DFT results

| compound | space group | case | theory | remark | depth of the conduction band minimum below the vacuum level in semilocal DFT [eV] | VBM depth below vacuum (semi-local functional) [eV] |
|---|---|---|---|---|---|---|
| Ba3SbBO3 | P63/mmc | (10-12) surface | r2SCAN+rVV10 | about 0.8 eV more on a face of like energy | 0.61 | 2.50 |